β-Si3N4(0001) (NH2: 6.0 nm⁻², NH: 6.0 nm⁻²), band of the symmetric C-H stretch of CH3 bonded to C (one mode per cell) at the reacting site after the step N-H* + Ru(EtCp)(dmpd) → N-Ru(EtCp)* + Hdmpd (dmpd = 2,4-dimethylpentadienyl), slab model with a cell area of 1.5 nm² by PBEsol (remark: not checked against measurements; the product may have lower forms; rough, from few k-points) -> per-cell infrared absorption intensity summed over x and y in the surface plane 30 km/mol
otherwise H-covered Si(110), band of the wag of GeH2 bonded to Ge and Si (mixed with the bend of SiH bonded to three Si; one mode per cell) at the reacting site after the step Ge2H6(g) → Ge2H5* + H* (at two bonded surface atoms (bare Si and bare Si)), 1.3 nm² cell by PBEsol (remark: not checked against measurements; the product may have lower forms) -> IR band intensity per simulation cell (electric field along the surface normal) 9.6 km/mol
α-cristobalite SiO2(101) surface with 4.9 single silanol groups per nm², band of the antisymmetric N-C stretch of CH3 bonded to N (mixed with the rock of CH3 bonded to N; one mode per cell) at the reacting site after the step O-Hf(C5H5)(NMe2)2* → O-HfH(C5H5)(NMe2)* + MeN=CH2 (earlier: HfCp(NMe2)3 binds at O-H and loses NMe2 as HNMe2), slab model with a cell area of 1.6 nm² by r2SCAN+rVV10 (remark: not checked against measurements; the product may have lower forms) -> IR band intensity per simulation cell (electric field along the surface normal) 25 km/mol
Ru(0001), with a quarter layer of O in hcp hollows (2×2), band of the antisymmetric Ru-O stretch of O bonded to three Ru and Ti (one mode per cell) at the reacting site after the step TiCl4 → TiCl3* + Cl*, slab model with a cell area of 1.0 nm² by rev-vdW-DF2 (remark: not checked against measurements; the product may have lower forms) -> IR band intensity per simulation cell (electric field along the surface normal) 0.2 km/mol